First-principles data

## Al3O4(OH) (No. 5), ISPIN = 1
r²SCAN results
calculated least direct gap: 6.81 eV

## BaAg2GeS4 (I-42m)
r2SCANh results
calculated least direct gap: 2.15 eV
calculated band gap with spin-orbit coupling: 1.69 eV
density: 4.85 g/cm³
energy above competing phases: -41 meV/atom
expt.: band gap 2.02 eV (tetragonal), density 4.898 g/cm³ (tetragonal, calculated from X-ray cell)

## RbTaMoSeS3 (No. 25)
HSE06 results
calculated least direct gap: 1.30 eV
calculated band gap with spin-orbit coupling: 1.17 eV

## ordered Hf0.5Ti0.5O2 (No. 2)
HSE06 results
calculated least direct gap: 5.05 eV
calculated band gap with spin-orbit coupling: 4.91 eV
expt.: Hf0.5Ti0.5O2 (orthorhombic, Pbcn): optical gap 3.42 eV (film, annealed, indirect allowed transition, XPS Hf:Ti 0.38:0.62, optical absorption)

## Nb2MoO8 (P1)
HSE06 results
calculated least direct gap: 3.81 eV
calculated band gap with spin-orbit coupling: 3.29 eV

## inverse spinel magnesium orthostannate (No. 74)
HSE06 results
calculated least direct gap: 4.53 eV
calculated band gap with spin-orbit coupling: 4.53 eV
density: 4.77 g/cm³
energy above competing phases: 10 meV/atom
expt.: Mg2SnO4 (Fd-3m): density 4.74 g/cm³

## PtSeS (No. 156)
HSE06 results
calculated least direct gap: 1.17 eV
calculated band gap with spin-orbit coupling: 0.59 eV

## RbKTa2Te2O12 (No. 44)
HSE06 results
calculated least direct gap: 4.70 eV
density: 5.74 g/cm³
energy above competing phases: 0 meV/atom

## CsY3F10 (No. 225)
HSE06 results
calculated least direct gap: 9.52 eV

## La3Cu3As4 (No. 220)
HSE06 results
calculated least direct gap: 0.92 eV
calculated band gap with spin-orbit coupling: 0.86 eV

## ScTiO3 (Pnma)
HSE06 results
calculated least direct gap: 2.16 eV

## Sr3In2O5Cl2 (No. 136)
r2SCAN+rVV10 results
calculated least direct gap: 2.56 eV

## RbCuBeTe2 (I-4m2)
HSE06 results
calculated least direct gap: 2.30 eV
calculated band gap with spin-orbit coupling: 2.01 eV

## ordered Mg0.5Hg0.5Te (No. 216)
HSE06 results
calculated least direct gap: 1.07 eV

## MgIn2SnSb4 (No. 111)
HSE06 results
calculated least direct gap: 0.34 eV

## VBO4 (No. 82)
HSE06 results
calculated least direct gap: 4.54 eV